DFT results

crystal & symmetry & system & theory & remark & defect formation energy [eV] \\
\hline
NbTiSi₄ & Amm2, #38 & neutral titanium vacancy, 30-atom supercell, elemental reference states & vdW-DF-cx & doubtful: it includes the strain energy of another functional's geometry & 2.27 \\
Ge₃Sn₃N₈ & C2, #5 & neutral hydrogen interstitial, 28-atom supercell, elemental reference states & DFT-r2SCAN & doubtful: it includes the strain energy of another functional's geometry & 0.76 \\
chalcopyrite AlAgSe₂ & I4̄2d, #122 & neutral silver vacancy, 32-atom supercell, elemental reference states & DFT-PBEsol & - & 0.84 \\
galena (PbS) & Fm3̄m, #225 & neutral sulfur vacancy, supercell of 32 atoms, under sulfur-rich conditions & DFT-r2SCAN & doubtful: it includes the strain energy of another functional's geometry & 2.81 \\